DFT results

Q: What does RPBE on rescaled r2SCAN geometries give for a freestanding [0001]-oriented nanowire, 0.86 nm in diameter, of Al3Cu2 (space group P-3m1) (20 atoms per unit cell, composition Al12Cu8) (remark: not checked against measurements)?
A: The excess energy over the bulk crystal (0 K) is 0.472 eV/atom and the excess energy per nominal surface area (0 K) is 1.08 J/m².

Q: What does HSE06 at r2SCAN's lattice give for the (Si_Al–H_i) defect complex in θ-aluminum(III) oxide (C1 geometry, q = 0)?
A: The bond length Si-H (at the defect) is 1.504 Å.

Q: What does transition-state theory with Eckart tunneling on PBE0-D3(BJ)//ωB97X-D3(BJ) give for the gas-phase proton-transfer reaction Hf(CH3O)2(NH2)2 + NH3 → Hf(CH3O)(NH2)3 + CH3OH (remark: the same calculation in ωB97M-V missed its lab check on rates)?
A: The log10 of the rate constant in cm³ molecule⁻¹ s⁻¹ (100 °C, high-pressure limit) is -19.0, the log10 of the rate constant in cm³ molecule⁻¹ s⁻¹ (200 °C, high-pressure limit) is -17.0, the log10 of the rate constant in cm³ molecule⁻¹ s⁻¹ (300 °C, high-pressure limit) is -16.2 and the log10 of the rate constant in cm³ molecule⁻¹ s⁻¹ (400 °C, high-pressure limit) is -15.8.

Q: What does PBEsol on HSE06 geometries give for Ru on Al's site in wurtzite AlN (space group P63mc) (charge -2, spin 3/2, about C3v symmetry)?
A: The net spin on all the Al atoms is 0.30 electrons, the net spin on all the N atoms is 0.67 electrons and the net spin on all the Ru atoms is 2.03 electrons.